Calculated properties

Al1 Cu1 (space group P-6m2), under uniaxial strain of +1% in the [1-100] direction by EAM (force field) => min. optical phonon freq. at Γ (imag. as negative) 159.0 cm-1